DFT results

- rock-salt PbSe (Fm-3m, cubic), Ta replacing Pb (TaPb), 1 in 16: rev-vdW-DF2 (remark: doubtful: it includes the strain energy of another functional's geometry) substitutional energy 2.2 eV
- β1-Ni3Si, Ti replacing Ni (TiNi), 1 in 24: r2SCAN+rVV10 substitutional energy 0.1 eV
- Al8TaTi3 (Amm2, orthorhombic), Nb replacing Ti (NbTi) (site 1 of 3), 1 in 9: DFT-HSE06 (remark: doubtful: it includes the strain energy of another functional's geometry) substitutional energy 0.1 eV
- BaPdAlSi2 (I-4m2), K substituting for Ba, 1 in 5: DFT-PBEsol substitutional energy 1.8 eV
- Y3Zn4Al7 (C2/m), Hg substituting for Zn (9-fold site), 1 in 12: PET-OMat-S (machine-learned potential) substitutional energy 0.3 eV
- Rb2Co2NiS4 (Fmmm), Pd substituting for Ni, 1 in 4: r2SCAN+rVV10 (remark: doubtful: it includes the strain energy of another functional's geometry) substitutional energy 0.2 eV
- La4Ge3 (I-43d), Si substituting for Ge, 1 in 12: optB88-vdW (remark: doubtful: it includes the strain energy of another functional's geometry) substitutional energy 0.4 eV
- As2BaO8Zr (C2/m, monoclinic), Sr replacing Ba (SrBa), 1 in 4: SevenNet-l3i5 (machine-learned potential) substitutional energy 0.3 eV
- stannite Cu2HgSiTe4 (I-42m), Ni substituting for Cu, 1 in 10: DFT-r2SCAN substitutional energy 0.6 eV
- CHf2Sn (R-3m, rhombohedral), Y replacing Hf (YHf), 1 in 14: DFT-HSE06 substitutional energy 0.0 eV
- C15 Co2Nb (Fd-3m, cubic), Sb replacing Nb (SbNb), 1 in 8: PET-OMat-S (machine-learned potential) substitutional energy 0.5 eV
- rock-salt SnTe, Cl replacing Te (ClTe), 1 in 16: r2SCAN+SOC (remark: doubtful: it includes the strain energy of another functional's geometry) substitutional energy -0.1 eV
- GdPd2In (Fm-3m), Hf substituting for Gd, 1 in 8: DFT-PBEsol substitutional energy 0.2 eV
- Cr4AuGeC2 (P-6m2), Sb substituting for Cr (site 2 of 2), 1 in 16: DFT-PBEsol (remark: doubtful) substitutional energy 2.9 eV
- keithconnite (Pd20Te7), Cd replacing Pd (CdPd) (site 3 of 4), 1 in 20: vdW-DF-cx (remark: doubtful: it includes the strain energy of another functional's geometry) substitutional energy -0.1 eV
- C5Ge3Si8 (Cm, monoclinic), As replacing Ge (AsGe) (site 1 of 3), 1 in 6: DFT-PBEsol (remark: doubtful: it relaxed to a cell whose proportions differ from the given one's by over 8%) substitutional energy 0.1 eV